{"compound": "Zn2STe", "space_group": "P-4m2", "method": "PBEsol+D3(BJ)+U", "V/N [A^3/atom]": 22}
{"compound": "w-BN", "space_group": "P63mc", "system": "+1.5% shear strain between [11-20] and [0001]", "method": "DFT (PBEsol)", "reciprocal of the direction-averaged inverse hole effective mass [mₑ]": 0.689, "elastic strain energy [meV atom⁻¹]": 1.380, "τ [GPa]": 4.994}
{"compound": "TaWC", "space_group": "R3m", "method": "DFT (PBEsol)", "bulk modulus [GPa]": 293}
{"compound": "CaCN2", "space_group": "R-3m", "method": "DFT (PBEsol)", "reciprocal of the direction-averaged inverse hole effective mass [mₑ]": 0.822, "Voigt–Reuss–Hill shear modulus [GPa]": 19.84, "VRH Young's modulus [GPa]": 54.69, "elastic tensor component C11 [GPa]": 103.1, "elastic tensor component C12 [GPa]": 38.18}